First-principles data

Calculations on the (110) face of zincblende InSb (space group F-43m, cubic) (9.4 Å thick film) with r²SCAN yield a mean nearest-neighbor separation of 2.826 Å, a film thickness measured between the outermost atomic centers of 7.579 Å and a separation of the closest pair of atoms of 2.813 Å.
Calculations on the (010) surface of In6P5As (space group Cm) (6.3 Å film) with GGA-PBEsol yield a mean nearest-neighbor separation of 2.534 Å, a film thickness measured between the outermost atomic centers of 4.636 Å and a separation of the closest pair of atoms of 2.509 Å.
Calculations on a sheet of TiS3 (space group P21/m) (1 layer) with r2SCAN+D3(BJ) yield a mean nearest-neighbor separation of 2.242 Å, an out-of-plane distance between the outermost atoms of 5.662 Å, a lattice parameter a of 3.399 Å and a b-axis lattice constant of 4.994 Å.
With r²SCAN, we obtain for the (110) surface of TaTe4 (space group P4/mcc) (13.8 Å film) a mean nearest-neighbor separation of 2.846 Å, a film thickness measured between the outermost atomic centers of 13.39 Å and a separation of the closest pair of atoms of 2.748 Å.
Calculations on the (010) face of TaWO4 (space group Cmmm, orthorhombic) (7.1 Å thick film) with GGA-PBE yield a mean nearest-neighbor separation of 1.972 Å, a film thickness measured between the outermost atomic centers of 6.995 Å and a separation of the closest pair of atoms of 1.886 Å.
Calculations on the (110) face of face-centered cubic Ni (14.7 Å thick film) with GGA-PBEsol yield a mean nearest-neighbor separation of 2.406 Å, a film thickness measured between the outermost atomic centers of 13.28 Å and a separation of the closest pair of atoms of 2.361 Å.
With r²SCAN, we obtain for the (100) surface of Li2CaSiO4 (space group I-42m) (7.6 Å film) a mean nearest-neighbor separation of 1.785 Å, a film thickness measured between the outermost atomic centers of 6.910 Å and a separation of the closest pair of atoms of 1.619 Å.
With GGA-PBE, we obtain for the (001) face of tetragonal scheelite BiVO4 (5.9 Å thick film) a mean nearest-neighbor separation of 1.825 Å, a film thickness measured between the outermost atomic centers of 4.645 Å and a separation of the closest pair of atoms of 1.661 Å.
With GGA-PBEsol, we obtain for the (100) face of anti-Ruddlesden–Popper Ca4As2O (4.5 Å thick film) a mean nearest-neighbor separation of 2.541 Å, a film thickness measured between the outermost atomic centers of 2.653 Å and a separation of the closest pair of atoms of 2.250 Å.
With GGA-PBEsol, we obtain for the (0001) face of InGaO3 (space group R-3, rhombohedral) (4.7 Å thick film) a mean nearest-neighbor separation of 1.992 Å, a film thickness measured between the outermost atomic centers of 3.036 Å and a separation of the closest pair of atoms of 1.991 Å.
Calculations on the (100) face of WMoSi4 (space group C2/m, monoclinic) (7.8 Å thick film) with GGA-PBEsol yield a mean nearest-neighbor separation of 2.533 Å, a film thickness measured between the outermost atomic centers of 6.308 Å and a separation of the closest pair of atoms of 2.522 Å.
With GGA-PBEsol, we obtain for the (110) surface of Sc2ZnAl (space group Fm-3m) (7.1 Å film) a mean nearest-neighbor separation of 2.837 Å, a film thickness measured between the outermost atomic centers of 4.917 Å and a separation of the closest pair of atoms of 2.781 Å.
With GGA-PBEsol, we obtain for the (11-20) face of AuCuSn2 (space group P-3m1, trigonal) (8.5 Å thick film) a mean nearest-neighbor separation of 2.652 Å, a film thickness measured between the outermost atomic centers of 6.364 Å and a separation of the closest pair of atoms of 2.625 Å.
With GGA-PBE, we obtain for the (0001) face of C40 TaSi2 (space group P6_222, hexagonal) (8.8 Å thick film) a mean nearest-neighbor separation of 2.594 Å, a film thickness measured between the outermost atomic centers of 6.765 Å and a separation of the closest pair of atoms of 2.543 Å.
With GGA-PBE, we obtain for the (100) surface of Ag2Na2OTe (space group Cmm2) (12.2 Å film) a mean nearest-neighbor separation of 2.226 Å, a film thickness measured between the outermost atomic centers of 8.584 Å and a separation of the closest pair of atoms of 2.070 Å.
Calculations on the (001) face of wolframite-type InTaO4 (5.2 Å thick film) with r²SCAN yield a mean nearest-neighbor separation of 1.905 Å, a film thickness measured between the outermost atomic centers of 4.275 Å and a separation of the closest pair of atoms of 1.812 Å.
Calculations on the (100) face of Ta2W (space group Fmmm, orthorhombic) (4.8 Å thick film) with GGA-PBEsol yield a mean nearest-neighbor separation of 2.627 Å, a film thickness measured between the outermost atomic centers of 2.878 Å and a separation of the closest pair of atoms of 2.604 Å.
Calculations on the (11-20) face of CdGeN2 (space group P3m1, trigonal) (6.6 Å thick film) with GGA-PBEsol yield a mean nearest-neighbor separation of 1.899 Å, a film thickness measured between the outermost atomic centers of 5.623 Å and a separation of the closest pair of atoms of 1.744 Å.
Calculations on the (111) face of Ru3Pt (space group Pm-3m, cubic) (6.6 Å thick film) with GGA-PBEsol yield a mean nearest-neighbor separation of 2.595 Å, a film thickness measured between the outermost atomic centers of 4.257 Å and a separation of the closest pair of atoms of 2.560 Å.
Calculations on the (100) face of Cu3Se2 (space group P-42_1m, tetragonal) (9.6 Å thick film) with GGA-PBE yield a mean nearest-neighbor separation of 2.364 Å, a film thickness measured between the outermost atomic centers of 9.313 Å and a separation of the closest pair of atoms of 2.316 Å.
Calculations on the (11-20) face of NiAgIn3 (space group P3m1, trigonal) (9.3 Å thick film) with GGA-PBE yield a mean nearest-neighbor separation of 2.702 Å, a film thickness measured between the outermost atomic centers of 7.779 Å and a separation of the closest pair of atoms of 2.588 Å.
With DFT-LDA, we obtain for the (110) surface of VMn (space group Pm-3m) (15.9 Å film) (remark: doubtful) a mean nearest-neighbor separation of 2.400 Å, a film thickness measured between the outermost atomic centers of 13.89 Å and a separation of the closest pair of atoms of 2.313 Å.
Calculations on the (110) surface of beta-SrSi2 (space group I41/amd) (7.8 Å film) with GGA-PBEsol yield a mean nearest-neighbor separation of 2.586 Å, a film thickness measured between the outermost atomic centers of 6.274 Å and a separation of the closest pair of atoms of 2.294 Å.
Calculations on the (100) face of In3GaTe2Se2 (space group C2, monoclinic) (8.1 Å thick film) with r²SCAN yield a mean nearest-neighbor separation of 2.628 Å, a film thickness measured between the outermost atomic centers of 7.297 Å and a separation of the closest pair of atoms of 2.440 Å.
With GGA-PBE, we obtain for the (11-20) surface of TaCu (space group R-3m) (9.8 Å film) a mean nearest-neighbor separation of 2.641 Å, a film thickness measured between the outermost atomic centers of 8.097 Å and a separation of the closest pair of atoms of 2.578 Å.
With GGA-PBE, we obtain for the (100) surface of VNbO4 (space group Imm2) (4.0 Å film) a mean nearest-neighbor separation of 1.839 Å, a film thickness measured between the outermost atomic centers of 2.377 Å and a separation of the closest pair of atoms of 1.831 Å.
Calculations on the (100) face of AgCuO (space group P4_322, tetragonal) (4.4 Å thick film) with GGA-PBEsol yield a mean nearest-neighbor separation of 1.903 Å, a film thickness measured between the outermost atomic centers of 3.920 Å and a separation of the closest pair of atoms of 1.758 Å.
With GGA-PBEsol, we obtain for the (001) face of Ruddlesden-Popper Ba2PbO4 (space group I4/mmm, tetragonal) (13.3 Å thick film) a mean nearest-neighbor separation of 2.301 Å, a film thickness measured between the outermost atomic centers of 10.87 Å and a separation of the closest pair of atoms of 2.120 Å.
With GGA-PBE, we obtain for the (11-20) face of LiGaTe2 (space group R3m, rhombohedral) (6.6 Å thick film) a mean nearest-neighbor separation of 2.585 Å, a film thickness measured between the outermost atomic centers of 5.229 Å and a separation of the closest pair of atoms of 2.487 Å.
With GGA-PBEsol, we obtain for the (11-20) face of PtCuGaAs (space group P3m1, trigonal) (3.8 Å thick film) a mean nearest-neighbor separation of 2.454 Å, a film thickness measured between the outermost atomic centers of 2.802 Å and a separation of the closest pair of atoms of 2.432 Å.
Calculations on a (001) film of ThGe2 (about 10 Å thick, with Hf for the outermost Th) with GGA-PBEsol yield a mean nearest-neighbor separation of 2.698 Å, an out-of-plane distance between the outermost atoms of 8.065 Å and a minimum distance d_min from a substitution site to any atom in the rest of the slab of 2.753 Å.
With GGA-PBEsol, we obtain for the (110) face of α-Fe (9.8 Å thick film) a mean nearest-neighbor separation of 2.406 Å, a film thickness measured between the outermost atomic centers of 7.860 Å and a separation of the closest pair of atoms of 2.405 Å.